Simulation summary

Crystal & Symmetry & Functional & Result \\
\hline
GaRuTa & P-62m, hexagonal & r2SCAN meta-GGA & size of the Ga NMR quadrupolar coupling CQ 29.7 MHz; highest nuclear quadrupole resonance frequency of gallium 14.9 MHz \\
BrCl6Ru & C2/c, monoclinic & r²SCAN+rVV10 & size of the Br NMR quadrupolar coupling CQ 945 MHz; highest nuclear quadrupole resonance frequency of bromine 473 MHz \\